With PBE, we obtain for AlB4N5 (R3m) a hole conductivity effective mass (directional harmonic mean) of 0.987 mₑ.

Calculations on InGa2AlO6 (R3) (+3% uniaxial strain along [0001]) with PBEsol (remark: doubtful) yield a hole conductivity effective mass (directional harmonic mean) of 1.517 mₑ.

With PBEsol, we obtain for Sn2GeSiO8 (Cmmm) (remark: doubtful: the differences between the cells may be largely numerical noise or rounding) a hole conductivity effective mass (directional harmonic mean) of 1.360 mₑ.

With LDA, we obtain for Ti4PdPt3Sn4 (P-43m) (on the lattice of Ti4PdPt3Ge4) a hole conductivity effective mass (directional harmonic mean) of 0.753 mₑ.

With PBE, we obtain for LaScAl2O6 (R32) a hole conductivity effective mass (directional harmonic mean) of 1.017 mₑ.

With PBE, we obtain for Ge2SiN4 (Cc) (-4.5% biaxial (010) strain at constant perpendicular cell length) a hole conductivity effective mass (directional harmonic mean) of 1.213 mₑ.

With PBEsol, we obtain for In4GaAlN6 (Cm) ([100] axis strained uniaxially by -1.2%) a hole conductivity effective mass (directional harmonic mean) of 0.239 mₑ, a strain-induced change in total energy of 1.289 meV atom⁻¹ and a stress along the uniaxial loading direction (positive for tension) of -2.297 GPa.

With PBEsol, we obtain for PbFCl-type BaFCl (under an applied pressure of 4.5 GPa) a hole conductivity effective mass (directional harmonic mean) of 1.228 mₑ.

With PBEsol, we obtain for Sc3Al2N5 (C2/m) (+3% biaxial (100) strain at constant perpendicular cell length) a hole conductivity effective mass (directional harmonic mean) of 0.437 mₑ, a strain-induced change in total energy of 28.38 meV atom⁻¹ and a half-trace of the in-plane stress tensor (compression negative) of 14.25 GPa.

With PBEsol, we obtain for alpha-sodium disulfide ((0001) in-plane biaxial strain of +1.6%) a hole conductivity effective mass (directional harmonic mean) of 1.059 mₑ.

Calculations on CdZnS2 (P3m1) ((10-10) in-plane biaxial strain of -2.4%) with mBJ yield a hole conductivity effective mass (directional harmonic mean) of 0.831 mₑ.

With PBEsol, we obtain for Cs2Te3 (Cmc21) (+2.25% [100]/[010] shear strain) a hole conductivity effective mass (directional harmonic mean) of 0.551 mₑ, a strain-induced change in total energy of 0.564 meV atom⁻¹ and a shear stress τ of 0.192 GPa.

Calculations on Ag3AsSe3 (R3c) (-3% biaxial (0001) strain at constant perpendicular cell length) with r2SCAN+D4 yield a hole conductivity effective mass (directional harmonic mean) of 0.425 mₑ.

With rev-vdW-DF2, we obtain for HfTiO4 (C2/m) (+1.6% biaxial strain in the (001) plane, other dimensions held) (remark: doubtful) a hole conductivity effective mass (directional harmonic mean) of 2.030 mₑ.

With revPBE, we obtain for Li2ScAlO4 (P-3m1) a hole conductivity effective mass (directional harmonic mean) of 1.112 mₑ.

With PBEsol, we obtain for RbPbI2Br (Pmmm) a hole conductivity effective mass (directional harmonic mean) of 0.384 mₑ.

Calculations on GeSiO4 (P321) with PBEsol (remark: doubtful) yield a hole conductivity effective mass (directional harmonic mean) of 2.152 mₑ.

Calculations on Na2CoAlO4 (C2/m) with PBE yield a hole conductivity effective mass (directional harmonic mean) of 4.611 mₑ.

Calculations on a nanosheet of tungsten disulfide (WS2) (in-plane εxx = εyy = -0.5%) with GLLB-SC yield a hole conductivity effective mass (directional harmonic mean) of 0.411 mₑ.

With PBEsol, we obtain for GaAlN2 (P3m1) a hole conductivity effective mass (directional harmonic mean) of 0.620 mₑ.

With PBE+U, we obtain for rutile-type vanadium(II) fluoride a hole conductivity effective mass (directional harmonic mean) of 3.101 mₑ and a largest on-site spin moment of 2.790 μ_B.

With PBEsol, we obtain for Zr3SiO8 (Pmm2) (in the Zr3TiO8 lattice) (remark: doubtful) a hole conductivity effective mass (directional harmonic mean) of 1.212 mₑ.

With PBEsol, we obtain for InGaN2 (P3m1) ((0001) in-plane biaxial strain of -2.4%) (remark: doubtful: the gap is so narrow that the bands may be inverted) a hole conductivity effective mass (directional harmonic mean) of 0.139 mₑ.

With PBEsol, we obtain for cubic barium stannate (Pm-3m) (remark: doubtful) a hole conductivity effective mass (directional harmonic mean) of 0.933 mₑ.

Calculations on niobium pentachloride (NbCl5) (I4/m) with r2SCAN (remark: doubtful) yield a hole conductivity effective mass (directional harmonic mean) of 3.640 mₑ.

With PBE, we obtain for Ge2N2O (Cmc21) ((010) in-plane biaxial strain of -2%) (remark: doubtful) a hole conductivity effective mass (directional harmonic mean) of 1.428 mₑ.

With PBE, we obtain for berlinite aluminum phosphate (+6.75% [0001]/[11-20] shear strain) a hole conductivity effective mass (directional harmonic mean) of 3.040 mₑ, a strain-induced change in total energy of 7.730 meV atom⁻¹ and a shear stress τ of 2.573 GPa.

With PBE, we obtain for Mg2SnSiO6 (R3) a hole conductivity effective mass (directional harmonic mean) of 2.186 mₑ.

With LAK, we obtain for In5Cl9 (R-3c) ((0001) in-plane biaxial strain of +2.4%) (remark: doubtful) a hole conductivity effective mass (directional harmonic mean) of 2.893 mₑ.

Calculations on ScIn2GaN4 (Cmmm) ((001) in-plane biaxial strain of +2.4%) with PBE (remark: doubtful: the gap is so narrow that the bands may be inverted) yield a hole conductivity effective mass (directional harmonic mean) of 0.468 mₑ.

Calculations on ScGaMgO4 (R3m) with WC (remark: doubtful) yield a hole conductivity effective mass (directional harmonic mean) of 1.473 mₑ.

Calculations on B2Al2P3As (Amm2) with revPBE+D3(BJ) yield a hole conductivity effective mass (directional harmonic mean) of 0.292 mₑ.